DFT results

formula; system; theory; remark; result
SiCl–MoSi2(110) adsorption system (tetragonal substrate, molybdenum/silicon surface termination); -; rev-vdW-DF2; this method missed its lab check; formation energy relative to SiH4(g), HCl(g) and H2(g) -1.57 eV
CH3C(O)CC(CH3)O adsorbed on Ir(211); -; r2SCAN+rVV10//rev-vdW-DF2; the same calculation in rev-vdW-DF2 missed its lab check; formation energy relative to CH4(g), H2O(g) and H2(g) 3.98 eV
SiH2/Ru(0001); -; rev-vdW-DF2; this method missed its lab check; formation energy w.r.t. SiH4(g) + H2(g) -2.13 eV
NH2(ads) on N-precovered Rh(111) with an N areal density of 6.0 × 10^14 cm⁻²; cell cross-section 1.01 nm^2; r2SCAN+rVV10//rev-vdW-DF2; "the same calculation in rev-vdW-DF2 missed its lab check on clean surfaces; the layer has a lower arrangement that the search missed; the slab's lower magnetic state isn't used"; "formation energy w.r.t. NH3(g) + H2(g) -0.40 eV; ΔΔE_ads vs. clean surface (positive = weaker binding) 0.18 eV"
Mo(C6H6)(CO)(ads) on O-precovered Mo(110) with an O areal density of 8.0 × 10^14 cm⁻²; cell cross-section 1.12 nm^2; rev-vdW-DF2; "this method missed its lab check on clean surfaces; the layer rearranges into a higher form than its reference, and a lower one may exist"; energy of formation from Mo(s), CH4(g), H2O(g) and H2(g) 6.50 eV
nitrogen incorporated in place of oxygen in an amorphous InGaZnO4 network quenched at 270 kelvin per picosecond; fourfold oxygen site, bonds before substitution 1.87 and 1.92 Å to Ga, 2.18 Å to In and 2.22 Å to Zn, ε_F at the CBM, ½N2 and ½O2 as references; DD-PBE0; "a learned potential made the glass; not checked against measurements, and a related check on crystals missed; a single hole may be bound too weakly; one site in one model; may include the glass's own relaxation"; formation energy in charge state 0 4.86 eV
interstitial O in amorphous In-Ga-Zn oxide (In:Ga:Zn = 5:1:6); at a site where it rests at charge 0 as a peroxide ion, with O bonded to Zn at 1.97 Å, Zn at 1.99 Å, and O bonded to In at 2.15 Å, In at 2.24 Å, Fermi level at the conduction band minimum, against ½O2; DD-PBE0; "a learned potential made the glass; not checked against measurements, and a related check on crystals missed; a single hole may be bound too weakly; one site in one model"; formation energy in charge state -1 0.58 eV
H adatom on I-precovered, Si-terminated CoSi2(111) (7.2 I/nm²); cell cross-section 1.12 nm^2; rev-vdW-DF2; this method missed its lab check on clean surfaces; "formation energy referenced to gas-phase H2 -0.16 eV; ΔΔE_ads vs. clean surface (positive = weaker binding) 0.19 eV"